ordered In₀.₂₅Al₀.₇₅N in P3m1 (-2.4% strain applied along the [0001] axis) was studied in PBEsol, where its average volume per atom equals 12 A^3/atom.
Within PBEsol, manganese cobalt boride (MnCoB₂) in P2₁/m (remark: not the ground state; doubtful) is found to have a length of lattice vector b of 2.972 Å and a c lattice constant of 5.630 Å.